DFT results

Task: estimate the HSEsol result for Sc2InN3 [P4/mmm] (remark: doubtful: the step to a band edge, which was taken from another method's bands, may not hold here).
Answer: calculated smallest valence-to-conduction band gap at the same k-point 1.296 eV

Task: estimate the HSE06@PBE result for monoclinic ordered Sn$_{0.5}$Si$_{0.5}$O$_{2}$ [P2$_{1}$].
Answer: calculated smallest valence-to-conduction band gap at the same k-point 4.361 eV